{"compound": "hexagonal Pb3Zn", "space_group": "#194", "method": "MS2", "density of states within about 0.2 eV of the Fermi energy [states/eV per atom]": 0.484}
{"compound": "trigonal CMo3N3Ti", "space_group": "#156", "system": "+2.25% shear strain between [1-100] and [0001]", "method": "r2SCAN", "density of states within about 0.2 eV of the Fermi energy [states/eV per atom]": 0.309, "strain energy [meV/atom]": 3.729, "τ [GPa]": 5.266}
{"compound": "Hf3Zr2CN4", "space_group": "Immm", "system": "+3.6% biaxial strain in the (001) plane", "method": "PBEsol", "density of states within about 0.2 eV of the Fermi energy [states/eV per atom]": 0.289, "strain energy [meV/atom]": 48.66, "direction-averaged in-plane stress σ_ip (positive for tension) [GPa]": 17.82}
{"compound": "orthorhombic NiPdPt2", "space_group": "#47", "method": "PBEsol", "density of states within about 0.2 eV of the Fermi energy [states/eV per atom]": 1.644, "mean Fermi speed [10⁵ m/s]": 2.604, "spin polarisation of the electronic states near the Fermi level [%]": -39.59, "max. atomic spin moment m_s [μB]": 0.829}
{"compound": "orthorhombic C4Si3Ti", "space_group": "#25", "method": "GFN1-xTB (tight binding)", "density of states within about 0.2 eV of the Fermi energy [states/eV per atom]": 0.474}
{"compound": "Ir2Co3Ni", "space_group": "C2/m", "method": "PBE", "density of states within about 0.2 eV of the Fermi energy [states/eV per atom]": 1.302, "spin polarisation of the electronic states near the Fermi level [%]": -15.10, "max. atomic spin moment m_s [μB]": 1.595}
{"compound": "rhombohedral C2MoTi", "space_group": "#166", "method": "r2SCAN", "density of states within about 0.2 eV of the Fermi energy [states/eV per atom]": 0.319, "mean Fermi speed [10⁵ m/s]": 5.378}
{"compound": "FeTaP2I2", "space_group": "P-6m2", "system": "+1.6% biaxial strain in the (0001) plane", "method": "LDA", "density of states within about 0.2 eV of the Fermi energy [states/eV per atom]": 0.684, "spin polarisation of the electronic states near the Fermi level [%]": -32.77, "max. atomic spin moment m_s [μB]": 1.216}
{"compound": "rhombohedral Al4CoNi3", "space_group": "#146", "method": "PBE", "density of states within about 0.2 eV of the Fermi energy [states/eV per atom]": 0.658}
{"compound": "cubic manganese silicide", "space_group": "#216", "method": "PBEsol", "density of states within about 0.2 eV of the Fermi energy [states/eV per atom]": 0.634, "mean Fermi speed [10⁵ m/s]": 4.709, "spin polarisation of the electronic states near the Fermi level [%]": -14.28, "max. atomic spin moment m_s [μB]": 2.712, "lab value": "MnSi (B20, P213): ordered moment 0.4 μB (for Mn, approximate, low-temperature helical phase)"}
{"compound": "orthorhombic Al4Cu3Ni", "space_group": "#47", "system": "+3.6% uniaxial strain along [100]", "method": "PBEsol", "remark": "doubtful: the k-mesh, or the interpolation on it, may be too coarse", "density of states within about 0.2 eV of the Fermi energy [states/eV per atom]": 0.214}
{"compound": "tetragonal Ag3Li", "space_group": "#139", "method": "LDA", "density of states within about 0.2 eV of the Fermi energy [states/eV per atom]": 0.269, "mean Fermi speed [10⁵ m/s]": 11.01}
{"compound": "orthorhombic Mo2Nb3W2", "space_group": "#42", "system": "+1.5% biaxial strain in the (001) plane", "method": "r2SCAN", "density of states within about 0.2 eV of the Fermi energy [states/eV per atom]": 0.642, "strain energy [meV/atom]": 6.617, "direction-averaged in-plane stress σ_ip (positive for tension) [GPa]": 4.423}
{"compound": "rhombohedral Ag2HN", "space_group": "#160", "method": "r²SCAN+rVV10", "density of states within about 0.2 eV of the Fermi energy [states/eV per atom]": 0.157, "mean Fermi speed [10⁵ m/s]": 2.219}
{"compound": "trigonal AuCrTe2", "space_group": "#164", "system": "+2% biaxial strain in the (11-20) plane", "method": "LAK", "density of states within about 0.2 eV of the Fermi energy [states/eV per atom]": 0.331, "mean Fermi speed [10⁵ m/s]": 5.190, "spin polarisation of the electronic states near the Fermi level [%]": 36.73, "max. atomic spin moment m_s [μB]": 3.567}
{"compound": "NbSe4W", "system": "two-dimensional structure, +0.5% biaxial strain in its plane", "method": "vdW-DF", "density of states within about 0.2 eV of the Fermi energy [states/eV per atom]": 0.548}
{"compound": "cubic tungsten triselenide", "space_group": "#221", "method": "PBE", "density of states within about 0.2 eV of the Fermi energy [states/eV per atom]": 0.719, "mean Fermi speed [10⁵ m/s]": 5.646}
{"compound": "tetragonal Al2AsN", "space_group": "#115", "method": "LAK", "density of states within about 0.2 eV of the Fermi energy [states/eV per atom]": 0.094}
{"compound": "trigonal Co2NiSi6", "space_group": "#164", "method": "WC", "density of states within about 0.2 eV of the Fermi energy [states/eV per atom]": 0.220}
{"compound": "orthorhombic B3BaC5", "space_group": "#38", "method": "PBEsol", "density of states within about 0.2 eV of the Fermi energy [states/eV per atom]": 0.071}
{"compound": "cubic Fe7Ni", "space_group": "#229", "system": "-1.6% biaxial strain in the (111) plane", "method": "PBE", "density of states within about 0.2 eV of the Fermi energy [states/eV per atom]": 1.012, "spin polarisation of the electronic states near the Fermi level [%]": -17.96, "max. atomic spin moment m_s [μB]": 2.528, "strain energy [meV/atom]": 6.820, "direction-averaged in-plane stress σ_ip (positive for tension) [GPa]": -5.783}
{"compound": "monoclinic Pt3SSe4Te", "space_group": "#8", "method": "PBEsol", "density of states within about 0.2 eV of the Fermi energy [states/eV per atom]": 0.276}
{"compound": "hexagonal CuHf", "space_group": "#187", "system": "on the lattice of TiCu", "method": "PBEsol", "density of states within about 0.2 eV of the Fermi energy [states/eV per atom]": 0.898, "mean Fermi speed [10⁵ m/s]": 3.882}
{"compound": "titanium(III) nitride", "method": "LDA (VWN)", "density of states within about 0.2 eV of the Fermi energy [states/eV per atom]": 0.404}